Relaxed structures from a DFT study of the aqueous cleavage of the Hf-O bond of Hf(OSiH3)2(OH)-OSiH3 (a cluster model of a silicate of Hf) by HF; 3 further explicit waters

They can include metastable forms and fragments. Learned potentials proposed many of the starting structures.

The reactants' complex (1 F, 17 H, 1 Hf, 7 O and 3 Si atoms, singlet), relaxed in B3LYP-D4 in a continuum of water:
29
pbc="F F F"
O -1.343 -1.186 1.084
Hf 0.302 -0.237 -0.135
O 1.427 0.938 -1.288
Si 1.981 2.232 -2.103
O 1.676 -0.703 1.231
Si 2.805 -0.533 2.391
O 0.324 -1.889 -1.242
Si 0.023 -3.216 -2.132
F -2.496 2.28 0.362
O -1.514 0.59 -1.239
O -3.457 0.246 1.667
O -0.249 1.51 1.2
H -2.167 -0.663 1.35
H 0.911 2.821 -2.954
H 3.115 1.845 -2.984
H 2.459 3.285 -1.166
H 4.032 0.109 1.845
H 2.296 0.312 3.505
H 3.182 -1.859 2.948
H 0.019 -2.887 -3.583
H 1.064 -4.252 -1.894
H -1.301 -3.798 -1.783
H -1.142 1.934 0.975
H -2.009 1.304 -0.717
H -1.34 0.952 -2.122
H -3.537 0.459 2.609
H -3.188 1.095 1.22
H -0.228 1.371 2.16
H -1.646 -2.061 0.795

The products' complex (1 F, 17 H, 1 Hf, 7 O and 3 Si atoms, singlet), relaxed in B3LYP-D4 in a continuum of water:
29
pbc="F F F"
O -1.159 1.417 0.402
Hf 1.047 0.997 0.351
O 1.018 0.429 2.26
Si 0.446 -0.259 3.622
O 2.906 0.49 -0.126
Si 4.228 -0.151 -0.831
O -2.219 -0.652 -0.582
Si -3.51 -1.511 -0.107
F 1.316 2.939 0.653
O 0.25 -1.022 -0.217
O -1.515 0.413 -2.88
O 0.661 1.387 -1.83
H -1.479 2.232 -0.015
H 1.537 -0.414 4.62
H -0.12 -1.605 3.333
H -0.625 0.577 4.227
H 4.449 -1.545 -0.364
H 5.434 0.652 -0.496
H 4.075 -0.171 -2.311
H -4.248 -0.839 1.003
H -3.125 -2.867 0.383
H -4.483 -1.709 -1.221
H -1.73 0.637 0.034
H 0.458 -1.754 0.385
H -0.773 -1.027 -0.372
H -2.155 1.095 -3.137
H -1.898 -0.022 -2.06
H -0.183 1.044 -2.278
H 1.394 1.239 -2.448

An intermediate (1 F, 17 H, 1 Hf, 7 O and 3 Si atoms, singlet), relaxed in B3LYP-D4 in a continuum of water:
29
pbc="F F F"
O 0.088 2.412 -0.425
Hf 1.061 0.466 0.235
O 1.775 -1.21 1.066
Si 1.602 -2.764 1.517
O 1.709 0.108 -1.624
Si 2.314 -0.803 -2.829
O -0.827 -0.312 -0.138
Si -1.531 -1.095 -1.387
F 2.569 1.69 0.77
O 0.234 1.057 2.297
O -2.364 0.651 1.84
O -2.389 2.936 0.324
H -0.863 2.625 -0.173
H 0.367 -3.357 0.936
H 2.764 -3.574 1.062
H 1.515 -2.877 2.999
H 2.543 -2.202 -2.378
H 1.377 -0.836 -3.984
H 3.611 -0.249 -3.302
H -1.769 -0.178 -2.535
H -0.686 -2.22 -1.87
H -2.843 -1.648 -0.958
H 0.595 3.233 -0.332
H 0.46 1.938 2.637
H -0.753 0.969 2.367
H -1.952 0.132 1.101
H -2.993 0.065 2.287
H -3.027 2.881 -0.405
H -2.586 2.161 0.901

An intermediate (1 F, 17 H, 1 Hf, 7 O and 3 Si atoms, singlet), relaxed in B3LYP-D4 in a continuum of water:
29
pbc="F F F"
O -1.586 -0.309 -2.013
Hf -1.593 0.243 0.183
O -0.031 1.431 -0.328
Si 1.541 1.833 -0.336
O -1.3 0.288 2.177
Si -0.741 1.005 3.525
O 0.002 -1.432 0.33
Si 0.585 -2.154 1.726
F -2.922 -1.279 0.21
O -3.028 1.643 0.02
O 0.582 0.081 -3.555
O 1.529 -1.761 -1.736
H -1.982 -1.146 -2.302
H 2.372 0.823 0.374
H 2.055 1.944 -1.731
H 1.756 3.149 0.327
H 0.564 1.676 3.277
H -0.546 0.004 4.609
H -1.7 2.033 4.015
H -0.558 -2.697 2.487
H 1.339 -1.182 2.547
H 1.491 -3.246 1.301
H 0.584 -1.545 -0.499
H -2.863 2.594 -0.039
H 2.452 -1.573 -1.504
H 1.004 0.956 -3.524
H 1.295 -1.106 -2.434
H -0.813 -0.128 -2.61
H 0.515 -0.144 -4.497

The products' complex (1 F, 17 H, 1 Hf, 7 O and 3 Si atoms, singlet), relaxed in B3LYP-D4 in a continuum of water:
29
pbc="F F F"
O 0.823 2.322 0.655
Hf -0.466 1.223 -0.879
O -0.737 -0.08 0.629
Si -0.931 -0.807 2.066
O -1.812 0.436 -2.144
Si -2.899 -0.684 -2.601
O 2.544 -1.158 0.008
Si 2.136 -2.752 0.17
F -0.284 2.982 -1.845
O 1.192 0.322 -1.644
O 2.59 0.805 1.894
O -2.177 2.417 0.135
H -2.229 3.38 0.024
H -1.837 -1.981 1.95
H -1.521 0.131 3.062
H 0.369 -1.287 2.61
H -2.362 -1.518 -3.711
H -3.246 -1.589 -1.472
H -4.152 -0.038 -3.077
H 2.673 -3.207 1.473
H 0.664 -2.94 0.138
H 2.734 -3.568 -0.918
H 1.279 3.128 0.368
H -2.391 2.239 1.066
H 2.051 -0.603 -0.68
H 1.62 0.567 -2.476
H 2.613 0.018 1.294
H 1.495 1.773 1.165
H 2.263 0.469 2.743
